Computed values

rhombohedral Nb2Mn3Ge (R-3m) by PET-OMat-S (machine-learned potential) → single-crystal elastic constant C44 82.64 GPa, ν_VRH 0.271
trigonal MoPd2Au2 (P-3m1) by PET-OMat-S (machine-learned potential) → single-crystal elastic constant C44 22.17 GPa, ν_VRH 0.410, longitudinal wave speed cL in a polycrystal 3.683 km s⁻¹, polycrystalline transverse sound velocity 1.435 km s⁻¹, Debye temperature derived from elastic moduli 190.6 K
tetragonal BaZrN2 (I-42d) by SevenNet-l3i5 (machine-learned potential) (remark: doubtful: it relaxed to a cell whose proportions differ from the given one's by over 8%) → single-crystal elastic constant C44 37.30 GPa, ν_VRH 0.373
tetragonal Cs2KInBr4 (I4/mmm) by PET-OMAD-S (machine-learned potential) → single-crystal elastic constant C44 2.81 GPa, highest zone-center phonon frequency of the computed cell 103.9 cm-1, ν_VRH 0.323, longitudinal wave speed cL in a polycrystal 2.441 km s⁻¹, polycrystalline transverse sound velocity 1.247 km s⁻¹, Debye temperature derived from elastic moduli 120.6 K
Hf5CoZn4 (P4/mmm) by SevenNet-l3i5 (machine-learned potential) (remark: doubtful: it relaxed to a cell whose proportions differ from the given one's by over 8%) → single-crystal elastic constant C44 18.55 GPa, ν_VRH 0.415, longitudinal wave speed cL in a polycrystal 3.672 km s⁻¹, polycrystalline transverse sound velocity 1.402 km s⁻¹, Debye temperature derived from elastic moduli 182.3 K
hexagonal Cu7Zn2 (P-62m) by MACE-MPA-0 (machine-learned potential) → single-crystal elastic constant C44 23.63 GPa, ν_VRH 0.355, longitudinal wave speed cL in a polycrystal 4.524 km s⁻¹, polycrystalline transverse sound velocity 2.145 km s⁻¹, Debye temperature derived from elastic moduli 309.3 K
tetragonal LaIr2In2 (I4/mmm) by PET-MAD-S 1.6 (machine-learned potential) → single-crystal elastic constant C44 13.74 GPa, ν_VRH 0.409, longitudinal wave speed cL in a polycrystal 3.533 km s⁻¹, polycrystalline transverse sound velocity 1.388 km s⁻¹, Debye temperature derived from elastic moduli 167.1 K
Rb2TlFeO4 (I-4) by MACE-MPA-0+D3(BJ) (machine-learned potential) (remark: not the ground state) → single-crystal elastic constant C44 18.34 GPa, highest zone-center phonon frequency of the computed cell 631.2 cm-1, ν_VRH 0.367, longitudinal wave speed cL in a polycrystal 3.276 km s⁻¹, polycrystalline transverse sound velocity 1.503 km s⁻¹, Debye temperature derived from elastic moduli 189.4 K
InMnVF6 (P312) by PET-OMat-S (machine-learned potential) → single-crystal elastic constant C44 12.09 GPa, ν_VRH 0.312, longitudinal wave speed cL in a polycrystal 3.693 km s⁻¹, polycrystalline transverse sound velocity 1.929 km s⁻¹, Debye temperature derived from elastic moduli 246.7 K
trigonal V3WAl2C2 (P3m1) by PET-OMAD-S (machine-learned potential) → single-crystal elastic constant C44 136.3 GPa, ν_VRH 0.227, longitudinal wave speed cL in a polycrystal 6.856 km s⁻¹, polycrystalline transverse sound velocity 4.073 km s⁻¹, Debye temperature derived from elastic moduli 585.2 K
hexagonal ZrCo6Si6 (P6/mmm) by MACE-MPA-0 (machine-learned potential) → single-crystal elastic constant C44 90.63 GPa, ν_VRH 0.277, longitudinal wave speed cL in a polycrystal 7.273 km s⁻¹, polycrystalline transverse sound velocity 4.038 km s⁻¹, Debye temperature derived from elastic moduli 584.0 K
hexagonal Y2ScGa6 (P6/mmm) by MACE-MPA-0 (machine-learned potential) (remark: doubtful: the cell is unstable against strain in DFT) → single-crystal elastic constant C44 56.98 GPa, ν_VRH 0.247, longitudinal wave speed cL in a polycrystal 4.561 km s⁻¹, polycrystalline transverse sound velocity 2.643 km s⁻¹, Debye temperature derived from elastic moduli 320.5 K
chalcopyrite ZnGeAs2 by DFT (LDA) → single-crystal elastic constant C44 50.75 GPa, ν_VRH 0.264, longitudinal wave speed cL in a polycrystal 4.770 km s⁻¹, polycrystalline transverse sound velocity 2.700 km s⁻¹, Debye temperature derived from elastic moduli 317.1 K; vs measured: transverse speed of sound 2.73 km/s, Debye temperature 263 K (from elastic constants)
Cs2K2CdP2 (R-3m) by SevenNet-0 (machine-learned potential) → single-crystal elastic constant C44 5.86 GPa, ν_VRH 0.307, longitudinal wave speed cL in a polycrystal 2.531 km s⁻¹, polycrystalline transverse sound velocity 1.336 km s⁻¹, Debye temperature derived from elastic moduli 127.5 K
trigonal Rb2LiTiCl6 (P-3m1) by MACE-MPA-0 (machine-learned potential) → single-crystal elastic constant C44 2.19 GPa, ν_VRH 0.333
tetragonal Ti2NbCo (P4/mmm) by PET-OMat-S (machine-learned potential) → single-crystal elastic constant C44 54.59 GPa, ν_VRH 0.376, longitudinal wave speed cL in a polycrystal 5.482 km s⁻¹, polycrystalline transverse sound velocity 2.446 km s⁻¹, Debye temperature derived from elastic moduli 330.3 K
rhombohedral Ta6NbCo6 (R-3m) by MACE-MPA-0 (machine-learned potential) → single-crystal elastic constant C44 61.17 GPa, ν_VRH 0.342, longitudinal wave speed cL in a polycrystal 5.007 km s⁻¹, polycrystalline transverse sound velocity 2.457 km s⁻¹, Debye temperature derived from elastic moduli 337.3 K
tetragonal Ga2S2Te (I4_1md) by PET-MAD-S 1.6 (machine-learned potential) → single-crystal elastic constant C44 23.69 GPa, ν_VRH 0.209, longitudinal wave speed cL in a polycrystal 3.816 km s⁻¹, polycrystalline transverse sound velocity 2.314 km s⁻¹, Debye temperature derived from elastic moduli 257.4 K
trigonal Co2NiTe6 (P-31m) by DFT (LDA) → single-crystal elastic constant C44 27.34 GPa, ν_VRH 0.309
rhombohedral Sc4CuAg3O8 (R-3m) by MACE-MPA-0 (machine-learned potential) → single-crystal elastic constant C44 11.00 GPa, highest zone-center phonon frequency of the computed cell 594.1 cm-1, enthalpy of mixing ΔH_mix from the R-3m end members ScCuO2 and ScAgO2 17.54 meV/atom, ν_VRH 0.368
tetragonal Nb2CrRuN2 (P4mm) by MACE-MPA-0 (machine-learned potential) → single-crystal elastic constant C44 59.33 GPa, ν_VRH 0.340, longitudinal wave speed cL in a polycrystal 6.382 km s⁻¹, polycrystalline transverse sound velocity 3.146 km s⁻¹, Debye temperature derived from elastic moduli 463.4 K
FeSi2 (P42/mnm) by DFT-PBEsol → single-crystal elastic constant C44 82.38 GPa, ν_VRH 0.304
tetragonal In2CS (P-4m2) by DFT-PBEsol → single-crystal elastic constant C44 42.48 GPa, ν_VRH 0.311, longitudinal wave speed cL in a polycrystal 4.934 km s⁻¹, polycrystalline transverse sound velocity 2.582 km s⁻¹, Debye temperature derived from elastic moduli 314.5 K
tetragonal AgCu7 (P4/mmm) by PET-OMat-S (machine-learned potential) → single-crystal elastic constant C44 66.86 GPa, ν_VRH 0.361, longitudinal wave speed cL in a polycrystal 4.521 km s⁻¹, polycrystalline transverse sound velocity 2.106 km s⁻¹, Debye temperature derived from elastic moduli 303.6 K